compound; case; functional; remark; result
aqueous cleavage of the Si-Si bond of SiH-Si at a corner of a ten-atom cage cut from silicon and capped with H, as on a (111) face (a cluster model of silicon) by acid hydrolysis with H3O⁺; explicit solvation by 3 extra waters, 1 molar etchant, direct channel, not via an adduct; ωB97M-V/C-PCM//B3LYP-D4; "this method missed its lab check; probably too high, as the hydronium must stay beside the bond"; "free energy of the pre-reaction complex with respect to the isolated reactants at 25 °C 43.6 kJ/mol; free-energy level of the transition state relative to the separated reactants, Si-O bond making with Si-Si scission and H transfer, 25 °C 204.3 kJ/mol; relative Gibbs energy of the post-reaction complex (25 °C, separated reactants as zero) 14.7 kJ/mol"
In–O bond cleavage in In(OH)F(H2O)-OIn(OH)2(H2O) (a cluster model of In2O3) by F⁻ in aqueous solution; plus 3 explicit H2O, etchant conc. 1 M, route beginning with attachment of the incoming group to the metal; ωB97M-V/C-PCM//B3LYP-D4; "this method missed its lab check; includes the metal's uptake of water; the metal may hold too few waters; forms with a further bridge, which can be much lower, were left out"; "free energy of the pre-reaction complex with respect to the isolated reactants at 25 °C -89.6 kJ/mol; relative Gibbs energy of the post-reaction complex (25 °C, separated reactants as zero) -68.4 kJ/mol"
aqueous cleavage of the Si-O bond of Si(OH)3-OH by water (helped by acetic acid); associative pathway, 3 additional explicit waters, etchant concentration 1 mol/L; r²SCAN-D4/SMD//B3LYP-D4; this method missed its lab check; "free energy of the pre-reaction complex with respect to the isolated reactants at 25 °C 7.1 kJ/mol; free energy of TS1 with respect to the isolated reactants at 25 °C (Si–O formation with 2 H transfers) 58.2 kJ/mol; Gibbs free energy change for forming the intermediate adduct from the separated reactants at 25 °C 46.9 kJ/mol; free energy of the second transition state (Si–O bond breaking) relative to the isolated reactants at 25 °C 50.8 kJ/mol; relative Gibbs energy of the post-reaction complex (25 °C, separated reactants as zero) 9.2 kJ/mol"
aqueous cleavage of the Si-Sb bond of Si(OH)3-SbH2 (a cluster model of antimony-doped silicon) by F⁻; associative pathway, 3 additional explicit waters, etchant concentration 1 mol/L; PBE0-D3(BJ)/SMD//B3LYP-D4; this method missed its lab check; "free energy of the pre-reaction complex with respect to the isolated reactants at 25 °C 14.2 kJ/mol; activation free energy from the separated reactants to the first transition state (Si–F bond formation) at 25 °C 44.5 kJ/mol; ΔG of the first intermediate (adduct) vs. separated reactants at 25 °C 19.2 kJ/mol; G_rel of intermediate 2 after bond scission and attachment of a new group to the center (25 °C, reference: separated reactants) -17.3 kJ/mol; ΔG‡ for H transfer via TS3 measured from the separated reactants at 25 °C 7.4 kJ/mol; relative Gibbs energy of the post-reaction complex (25 °C, separated reactants as zero) -48.5 kJ/mol"
Si-H cleavage, SiH2(CH3)-H cluster for H-rich SiC or SiCO, HF2⁻, aqueous; associative pathway, 3 additional explicit waters, etchant concentration 1 mol/L; r²SCAN-D4/SMD//B3LYP-D4; this method missed its lab check; "free energy of the pre-reaction complex with respect to the isolated reactants at 25 °C 27.0 kJ/mol; activation free energy from the separated reactants to the first transition state (Si–F bond formation) at 25 °C 79.5 kJ/mol; Gibbs free energy change for forming the intermediate adduct from the separated reactants at 25 °C 73.6 kJ/mol; relative Gibbs energy of the post-reaction complex (25 °C, separated reactants as zero) -52.9 kJ/mol"
bond-cleaving attack of F⁻ in water on the Hf–N bond of HfF3-NH2 (a model cluster for an oxidized Hf nitride surface); plus 3 explicit H2O, etchant conc. 1 M, route beginning with attachment of the incoming group to the metal; PBE0-D3(BJ)/SMD//B3LYP-D4; "this method missed its lab check; includes the metal's uptake of water; the metal may hold too few waters"; "free energy of the pre-reaction complex with respect to the isolated reactants at 25 °C -135.8 kJ/mol; activation free energy from the separated reactants to the first transition state (Hf–F bond formation) at 25 °C -97.3 kJ/mol; G_rel of the intermediate after coordination of a new non-water ligand to the metal and before bond cleavage (25 °C, reference: separated reactants) -169.5 kJ/mol; free energy of the second transition state (Hf–N bond breaking) relative to the isolated reactants at 25 °C -113.5 kJ/mol; relative Gibbs energy of the post-reaction complex (25 °C, separated reactants as zero) -165.7 kJ/mol"
scission of the Si-N bond of Si(NH2)2(OH)-NHSiH3 (a Si3N4 model cluster) by HF2⁻ in aqueous solution; associative pathway, 4 additional explicit waters, etchant concentration 1 mol/L; LC-ωPBE-D3(BJ)/SMD//B3LYP-D4; this method missed its lab check; "free energy of the pre-reaction complex with respect to the isolated reactants at 25 °C 6.3 kJ/mol; activation free energy from the separated reactants to the first transition state (Si–F bond formation) at 25 °C 31.7 kJ/mol; ΔG of the first intermediate (adduct) vs. separated reactants at 25 °C -32.7 kJ/mol; relative free energy of the second transition structure (H transfer) at 25 °C, with the sum of the isolated reactants set to zero 33.5 kJ/mol; ΔG(IM2) relative to isolated reactants (adduct, T = 25 °C) 30.1 kJ/mol; Gibbs energy ΔG at 25 °C of the third intermediate (an adduct) referenced to infinitely separated reactants 12.2 kJ/mol"
acid hydrolysis of the Si-C bond of Si(OH)3-C6H5 by H3O⁺ in water (cluster model of an as-deposited or plasma-treated low-k film); explicit solvation by 3 extra waters, 1 molar etchant, direct channel, not via an adduct; r²SCAN-D4/SMD//B3LYP-D4; "this method missed its lab check; probably too high, as the hydronium must stay beside the bond"; "free energy of the pre-reaction complex with respect to the isolated reactants at 25 °C 17.7 kJ/mol; relative Gibbs free energy of transition state 1 (H transfer, 25 °C, separated reactants = 0) 107.6 kJ/mol; ΔG(INT) vs. separated reactants (bond intact, 25 °C) 74.7 kJ/mol; Gibbs energy of the second transition state relative to the separated reactants (Si-O forms and Si-C breaks, 25 °C) 96.6 kJ/mol; relative Gibbs energy of the post-reaction complex (25 °C, separated reactants as zero) -64.4 kJ/mol"